Computed values

B3LYP-D4/C-PCM with 12 explicit outer waters predicts that [ReO3Cl(OH)(H2O)]- (solvent: water) (octahedral coordination, spin singlet) (remark: a species may have a lower form) has a ⟨d(Re–Cl)⟩ of 2.676 Å, a Re–oxo bond length (avg.) of 1.724 Å, an average Re–OH bond length of 2.018 Å, an average Re–OH₂ bond length of 2.234 Å, a number of H-bonds donated to outer-shell waters of 2 and a nHB accepted from outer-shell waters of 6.